MoO(acac) on Mo(110), acac: acetylacetonate
functional: rev-vdW-DF2
remark: this method missed its lab check
formation energy relative to Mo(s), CH4(g), H2O(g) and H2(g): 1.40 eV

peroxo species hosting self-trapped holes (charge state +2) in reduced-density a-InGaZnO4 (5.24 g/cm³), on atoms within a few Å of an O site at the top of the valence band, originally bonded to Ga at 1.81 Å, Zn at 1.93 Å, Zn at 1.95 Å, Fermi level at the conduction band minimum, against the perfect film
functional: HISS
remark: a learned potential made the glass; not checked against measurements, and a related check on crystals missed; one site in one model
formation energy in charge state +2: 4.96 eV

cyclo-CCCCH(O)CH adsorbed on Ru(10-15)
functional: optB88-vdW//rev-vdW-DF2
remark: the same calculation in rev-vdW-DF2 missed its lab check
formation energy E_f with respect to gaseous H2O, CH4 and H2: 5.85 eV

lone rhodium atom adsorbed on the (100) plane of its own fcc crystal (Rh), in a larger cell of 175 sites, ideal cut
functional: PBEsol
remark: not checked against measurements
formation energy with respect to the bulk: 0.95 eV